substrate-free ZrO2 film 8 cation layers thick, cut parallel to the (112) plane of the tetragonal P42/nmc crystal, reference cell for hkl: 3.6 × 3.6 × 5.2 Å, adsorbate loading per face: 3 H2O per 37 Å²; one-shot HSE06 on r2SCAN+rVV10 orbitals and geometries (remark: not checked against measurements; the bare film is only metastable; it may have no barrier to the lower form; some molecules are loosely bound and turn easily; sensitive to the arrangement of H; only metastable); ionisation energy change ΔIE from the bare film (bulk band-edge reference, two-face average): 0.14 eV